Simulation summary

RPBE//rev-vdW-DF2 gives the reaction NH3* → NH2* + H* on Ru(0001) precovered with 9.8 NH per nm² (1.02 nm² cell) (remark: the layer rearranges into a higher form than its reference, and a lower one may exist; the reactant is unbound in this method, so this means little) an E$_{TS}$ − E$_{IS}$, with the adsorbed reactant as initial state of 1.34 eV.

PBEsol on r2SCAN geometries predicts that the O primary knock-on atom (PKA) in HfO$_{2}$ (monoclinic baddeleyite structure, axes a < b < c, β = 99°, bonded to 3 Hf, 192-atom cell at 0 K, kicked about 3° off the line of one of its bonds, towards that neighbour, 3° from pointing at a bonded neighbour, 68° from the c axis, on a line that passes 0.1 Å from the Hf atom 2.0 Å ahead, one trajectory after a recoil of 35.7 eV) (remark: not checked against measurements) has a total formation energy of the relaxed residual defects of 4.71 eV.

HSE06 predicts that the F-for-O substitution in amorphous In-Ga oxide with 1 In to every 1 Ga (O position with first-shell Ga at 1.85, 1.88, 2.04 Å in the undefected host, E$_{F}$ at the CB minimum, (1/2)F$_{2}$ and (1/2)O$_{2}$ as energy references) (remark: a learned potential made the glass; not checked against measurements; one site in one model) has an energy required to form the defect in charge state -1 of 2.04 eV.

LAK on r2SCAN geometries predicts that a Ga atom (neighbours O at 1.82, 1.84, 1.87 and 1.88 Å; nearest metal Ga at 2.91 Å; 4.51 Å from the defect) at an O vacancy (charge +1; the missing O was bonded to 4 Ga; nearest metals Ga at 1.7 Å, Ga at 2.1 Å, Ga at 2.2 Å, Ga at 2.3 Å and Ga at 3.3 Å) in non-crystalline Ga$_{2}$O$_{3}$ (remark: not checked against measurements; a learned potential made the glass; the isotropic part lacks core polarization; this form is never the stable one in HSE06) has a ⁶⁹Ga isotropic hyperfine coupling constant of 59.0 MHz, a smallest-magnitude principal value of the ⁶⁹Ga hyperfine tensor of 55.5 MHz, a principal value of A(⁶⁹Ga) with the second-largest magnitude of 55.8 MHz and a principal ⁶⁹Ga HFCC (largest in magnitude) of 65.7 MHz.

HSE06 on r2SCAN geometries gives an In atom (neighbours O at 2.09, 2.11, 2.16, 2.17 and 2.24 Å; nearest metal In at 3.06 Å; 2.25 Å from the defect) at an O vacancy (charge +1; the missing O was bonded to 4 In; nearest metals In at 2.0 Å, In at 2.3 Å, In at 2.4 Å, In at 2.8 Å and In at 4.0 Å) in amorphous In2O3 (remark: a learned potential made the glass; it may ionize in a larger cell; this form is never the stable one in HSE06) an atomic s spin population ρ$_{s}$ in the PAW sphere of 0.012 electrons, a p-electron spin moment of the atom within its PAW sphere of 0.015 electrons and a spin-up minus spin-down d occupation in the atom's PAW sphere of 0.010 electrons.

HSE06 gives Ti substituting for Hf in HfO$_{4}$Zr (space group Pc, monoclinic) (polar orthorhombic phase, Hf and Zr in alternate (001) planes, charge -2, spin 1, about C1 symmetry, nucleus: O with 1 Zr at 2.03 Å, 1 Hf at 2.06 Å and 1 Ti at 2.15 Å, 2.15 Å from the atom with the most spin) a ¹⁷O A-tensor eigenvalue of smallest magnitude of 3.14 MHz, an intermediate-magnitude principal value of the ¹⁷O hyperfine tensor of 3.52 MHz, a ¹⁷O A-tensor eigenvalue of largest magnitude of 4.10 MHz and a core-polarization contribution to the ¹⁷O isotropic hyperfine coupling constant of -0.25 MHz.

ωB97M-V/C-PCM//B3LYP-D4 predicts that Si–N bond cleavage in Si(NH$_{2}$)$_{3}$-NHSi(CH$_{3}$)$_{3}$ (a cluster model of SiCN) by H$_{3}$PO$_{4}$ in aqueous solution (microsolvated by 3 extra waters, 1 mol/L etchant, associative route) (remark: this method missed its lab check; probably overstates the barrier, as another protonated group would leave first; ωB97M-V's Si-N barriers are far below those from measured etch rates) has an activation free energy at 25 °C (largest rise from the reactants or any earlier minimum) of 41.6 kJ/mol and a log10 k (Eyring, per bond, k in s⁻¹, 25 °C, 1 M etchant) of 5.5.

harmonic transition-state theory on optB88-vdW//rev-vdW-DF2 predicts that the reaction COOH* → CO* + OH* on Mo/N-terminated β-Mo2N(001) (remark: the same calculation in rev-vdW-DF2 missed its lab check on barriers) has a log10(k$_{1}$/s⁻¹), forward step, T = 200 °C of 12.1, a log10(k$_{1}$/s⁻¹), forward step, T = 300 °C of 12.3, a log10(k$_{1}$/s⁻¹), forward step, T = 400 °C of 12.4 and a log10(k$_{rev}$/s⁻¹) at 300 °C, per site at unit coverages of 5.6.

LC-ωPBE-D3(BJ)/SMD//B3LYP-D4 gives aqueous Si-C bond breaking with water as the reactant (Si(OH)$_{3}$-CH$_{2}$CH$_{2}$SiH$_{3}$ cluster for SiC or SiCO) (3 further explicit waters, in pure water, an alternative to the lowest path found, dissociative path) (remark: this method missed its lab check) an activation free energy at 25 °C (largest rise from the reactants or any earlier minimum) of 208.2 kJ/mol.

HSE06 + Boltzmann transport with a constant mean free path predicts that IrMo$_{3}$ (space group Pm$\bar{3}$n, cubic) (r2SCAN lattice parameters and atomic positions) (remark: not checked against measurements; the lattice has imaginary phonons at 295 K in one or more functionals) has a Δρ$_{⊥}$/ρ$_{0}$ (orbital, averaged over three axes, Bλ = 100 T·nm) of 4.2 %, a Δρ$_{⊥}$/ρ$_{0}$ (orbital, averaged over three axes, Bλ = 1000 T·nm) of 71 %, a longitudinal orbital magnetoresistance Δρ/ρ at Bℓ = 100 T nm, averaged over three axes of 2.0 % and a longitudinal orbital magnetoresistance Δρ/ρ at Bℓ = 1000 T nm, averaged over three axes of 21 %.

r2SCAN+rVV10//rev-vdW-DF2 gives BH$_{2}$F* on W(110) (remark: the same calculation in rev-vdW-DF2 missed its lab check on binding energies) a Gibbs adsorption energy within the harmonic approximation at 200 °C and 10 Pa of -1.32 eV, a Gibbs adsorption energy within the harmonic approximation at 300 °C and 10 Pa of -1.06 eV and a Gibbs adsorption energy within the harmonic approximation at 400 °C and 10 Pa of -0.81 eV.

r2SCAN+SOC + Boltzmann transport with a constant mean free path predicts that 1T-RhTe$_{2}$ (space group P$\bar{3}$m1, trigonal) (r2SCAN lattice parameters and atomic positions) (remark: not checked against measurements; without dispersion, so weakly bound layers or chains may lie too far apart) has a Δρ$_{⊥}$/ρ$_{0}$ (orbital, averaged over three axes, Bλ = 100 T·nm) of 0.51 %, a Δρ$_{⊥}$/ρ$_{0}$ (orbital, averaged over three axes, Bλ = 1000 T·nm) of 21 %, a longitudinal orbital magnetoresistance Δρ/ρ at Bℓ = 100 T nm, averaged over three axes of 0.46 % and a longitudinal orbital magnetoresistance Δρ/ρ at Bℓ = 1000 T nm, averaged over three axes of 22 %.

ωB97M-V//r2SCAN+rVV10 predicts that the reaction Al* + 3 HCl(g) + 2 pyridine(g) → Al vacancy holding 3 H + AlCl3(py)2(g) (py = pyridine) at a top Al atom (originally bonded to 3 O) on bare (0001) surface of α-Al$_{2}$O$_{3}$ (1.37 nm² surface cell) (remark: not checked against measurements) has a net reaction energy per atom removed of -3.76 eV.

ωB97M-V/SMD//B3LYP-D4 gives HF$_{2}$⁻-induced splitting of Si(OH)$_{3}$-OSi(OH)$_{3}$ (SiO$_{2}$ model cluster) at its Si–O bond under aqueous conditions (6 extra explicit H2O, [etchant] = 1 M, associative alternative to the lowest pathway found) (remark: this method missed its lab check) an activation free energy at 25 °C (largest rise from the reactants or any earlier minimum) of 45.0 kJ/mol.

PBE0-D3(BJ) gives the gas-phase reaction HfCl4(NMe3) → HfCl4 + NMe3 (remark: not checked against measurements) a bond dissociation enthalpy at 298 K of 95.0 kJ/mol and an entropy of reaction, ΔS$_{rxn}$ (T = 298 K, P = 1 bar) of 171 J/(mol K).

transition-state theory on rev-vdW-DF2//r2SCAN+rVV10 predicts that the reaction Cl* + MoO2Cl2 → MoO2Cl3* (bound by one of its O in the place of that Cl) on 2×1-reconstructed Si(100) with both atoms of each dimer terminated by one Cl apiece (lateral cell area 1.18 nm², under 10 Pa of gas) (remark: this method missed its lab check on sticking probabilities; with estimated vibrations) has a log10 of the rate constant from the adsorbed state in s⁻¹ at 250 °C of 6.1.

rev-vdW-DF2 gives *MoO$_{2}$Br$_{2}$ → *MoOBr$_{2}$ + *O on Mo(110) predosed with hydrogen to 5.3 atoms nm⁻² (surface cell area 1.12 nm²) (remark: this method missed its lab check on clean surfaces' barriers; the barrier may be too high, as the path starts above the reactants' lowest state) an E$_{TS}$ − E(gas-phase reactant) of -4.71 eV and a transition-state energy relative to that on the clean surface, both referenced to the gas phase of 0.37 eV.

r²SCAN predicts that an O atom (neighbours Zn at 1.98 Å (which has 5 O), In at 2.19 Å (4 O), In at 2.23 Å (6 O), In at 2.29 Å (5 O); 3.08 Å from the defect) at an O vacancy (charge +1; the missing O was bonded to 2 In and 2 Zn; nearest metals Zn at 2.0 Å, In at 2.0 Å, In at 2.1 Å, Zn at 2.2 Å and Zn at 3.1 Å) in amorphous In-Ga-Zn-O (In:Ga:Zn = 5:1:6) (remark: not checked against measurements; a learned potential made the glass; it may ionize in a larger cell; this form is never the stable one in HSE06) has a ¹⁷O isotropic hyperfine coupling constant of -60.5 MHz, a ¹⁷O hyperfine tensor eigenvalue closest to zero of -47.9 MHz, a ¹⁷O hyperfine principal value (intermediate in magnitude) of -48.1 MHz and a ¹⁷O hyperfine tensor eigenvalue of greatest magnitude of -85.4 MHz.

r2SCAN on r2SCAN+rVV10 geometries gives a surface O atom (bonded to H and Si, and to Ga of the adsorbate; donating an H bond to O; level with the adsorbate-free surface's top heavy atom) beside the adsorbed product of the step O-GaMe2* + O3 → O-GaMe(CH2-OOOH)* (earlier: GaMe3 binds at O-H and loses Me as CH4) on hydroxylated α-cristobalite SiO$_{2}$(101) (single silanols, 4.9 OH/nm²) (adsorbed at a surface density of 0.61 × 10¹⁴ per cm²) (remark: the product may have lower forms) a Q$_{Bader}$ of O (ground state) of -1.48 e and a Q$_{Bader}$ of O (final state, incl. core-hole charge) of -0.92 e.

LAK on r2SCAN geometries predicts that a Ga atom (neighbours O at 1.82, 1.83 and 1.85 Å; H at 1.63 Å; nearest metal Zn at 3.10 Å; 1.63 Å from the defect) at an O vacancy holding one H (charge +1; as H on metal; the missing O was bonded to 1 Ga and 2 Zn; nearest metals Zn at 2.1 Å, Ga at 2.2 Å, Zn at 2.5 Å, Zn at 3.3 Å and Ga at 3.8 Å) in low-density amorphous InGaZnO$_{4}$ (5.53 g/cm³) (remark: such values missed their lab check; a learned potential made the glass; includes a lasting rearrangement of the glass) has a quadrupole interaction constant C_Q of the ⁷¹Ga nucleus of 9.0 MHz and a quadrupolar asymmetry of 0.76.

LAK on r2SCAN geometries gives an O atom (neighbours Ga at 1.81 Å (which has 4 O), Zn at 1.86 Å (2 O), Zn at 1.96 Å (4 O); 5.73 Å from the defect) at an O vacancy holding one H (charge 0; as H on metal; the missing O was bonded to 1 Ga and 2 Zn; nearest metals Ga at 1.8 Å, Zn at 1.9 Å, Zn at 2.1 Å, Zn at 3.0 Å and Ga at 3.4 Å) in a-Ga-Zn-O (cation ratio Ga:Zn = 1:2) (remark: not checked against measurements; a learned potential made the glass; this form is never the stable one in HSE06) a ¹⁷O isotropic hyperfine coupling constant of -43.0 MHz, a ¹⁷O hyperfine tensor eigenvalue closest to zero of -32.8 MHz, a ¹⁷O hyperfine principal value (intermediate in magnitude) of -33.1 MHz and a ¹⁷O hyperfine tensor eigenvalue of greatest magnitude of -62.9 MHz.

ωB97X-D3(BJ) gives gaseous CHClBr2⁻ (doublet, in loosely held pieces, anion of: dibromochloromethane) a Hirshfeld charge of the carbon atom of -0.11 e, a Hirshfeld charge of the hydrogen atom of 0.04 e, a Hirshfeld charge of the chlorine atom of -0.05 e, a lowest Hirshfeld (stockholder) charge at any one bromine centre of -0.82 e, a most positive bromine Hirshfeld atomic charge of -0.05 e and a C Hirshfeld spin population of 0.67.

HSE06 gives substitutional defect S_Sn in an unsupported 1T-SnS$_{2}$ sheet one monolayer thick (remark: one charge is never the lowest in HSE06 (negative U); such values missed their lab check) a (2+/+) level relative to the valence band maximum of 0.71 eV, a (2+/+) level's depth below the conduction band minimum of 1.81 eV, a position of the +2/+1 defect transition level relative to E$_{vac}$ of -6.73 eV, a (+/0) level relative to the valence band maximum of 0.49 eV, a (+/0) level's depth below the conduction band minimum of 2.03 eV and a position of the +1/0 defect transition level relative to E$_{vac}$ of -6.95 eV.

r2SCAN+rVV10 predicts that t-phase (P42/nmc) ZrO$_{2}$ containing 6.25 at.% La on a cation basis and compensating V_O on 1.56% of the O sites, with La successively filling adjacent cation planes parallel to (001) of the polar phase (unstrained Zr$_{30}$La$_{2}$O$_{63}$ supercell) has a mean q$_{B}$(La) of 2.14 e, a mean q$_{B}$(Zr) of 2.69 e and a mean q$_{B}$(O) of -1.35 e.